Within r2SCAN meta-GGA, magnesium oxide (MgO) [P6<sub>3</sub>mc] is found to have an average Mg Bader charge of 1.73 e and an average O Bader charge of -1.73 e.

Within r2SCAN meta-GGA, Mn<sub>3</sub>Sc<sub>3</sub>S<sub>8</sub> [C2/m] is found to have an average Mn Bader charge of 1.31 e, an average Sc Bader charge of 1.89 e and an average S Bader charge of -1.20 e.

Within r2SCAN meta-GGA, FeAu<sub>5</sub> [C2/m] is found to have an average Fe Bader charge of 0.88 e and an average Au Bader charge of -0.18 e.

Within r2SCAN meta-GGA, PdPtCu<sub>14</sub> [Amm2] is found to have an average Pd Bader charge of -0.31 e, an average Pt Bader charge of -0.66 e and an average Cu Bader charge of 0.07 e.

Within r2SCAN meta-GGA, CaPt<sub>2</sub>AuO<sub>6</sub> [Cmmm] is found to have an average Ca Bader charge of 1.61 e, an average Pt Bader charge of 1.50 e, an average Au Bader charge of 1.07 e and an average O Bader charge of -0.95 e.

Na<sub>4</sub>ReN<sub>3</sub> [Cc] was studied in r2SCAN meta-GGA, where its average Na Bader charge equals 0.84 e, its average Re Bader charge equals 1.28 e and its average N Bader charge equals -1.54 e.

Ca<sub>2</sub>RhIn [Cm] was studied in r2SCAN+rVV10, where its average Ca Bader charge equals 1.23 e, its average Rh Bader charge equals -1.81 e and its average In Bader charge equals -0.65 e.

ZnGa<sub>5</sub>Al<sub>6</sub> [C2/m] was studied in r2SCAN meta-GGA, where its average Zn Bader charge equals -0.24 e, its average Ga Bader charge equals -0.45 e and its average Al Bader charge equals 0.42 e.

Within r2SCAN+rVV10, Tl<sub>6</sub>ICl<sub>5</sub> [C2/m] is found to have an average Tl Bader charge of 0.70 e, an average I Bader charge of -0.56 e and an average Cl Bader charge of -0.73 e.

Within r2SCAN meta-GGA, Y2CuSi [Amm2] is found to have an average Y Bader charge of 1.60 e, an average Cu Bader charge of -1.43 e and an average Si Bader charge of -1.77 e.

Within r2SCAN meta-GGA, LaY<sub>2</sub>Rh [Cmcm] is found to have an average La Bader charge of 0.61 e, an average Y Bader charge of 0.96 e and an average Rh Bader charge of -2.54 e.

gold oxychloride (AuOCl) [R-3] was studied in r2SCAN meta-GGA, where its average Au Bader charge equals 1.13 e, its average O Bader charge equals -0.79 e and its average Cl Bader charge equals -0.34 e.